Computed values

protolytic elimination of CH₄ from TaH(CH₃)₂Cl₂ + H₂ to form TaH₂(CH₃)Cl₂ in the gas phase; PBE0-D3(BJ)//ωB97X-D3(BJ) (remark: the same calculation in ωB97M-V missed its lab check on transition metals' reaction enthalpies); H(products) − H(reactants) at 298 K: -8.7 kJ/mol
TiSi₂ (Strukturbericht C54), (131) twin boundary, Sn on Ti site, one solute atom per 0.73 nm², with a the shortest axis and c the longest; DFT-PBEsol (remark: not checked against measurements; may depend strongly on the coverage); Rice-Wang strengthening energy per solute atom (positive = strengthening, negative = embrittling), solute in its most stable site on either fracture surface: -2.97 eV